According to LAK, CsLiMnTe2 (No. 119) (+1.6% biaxial strain parallel to (001)) (remark: not the ground state) has a net moment of 1.0 μB/atom.

At the AM05 level, SrRuO4F (No. 12) shows a net moment of 0.1 μB/atom.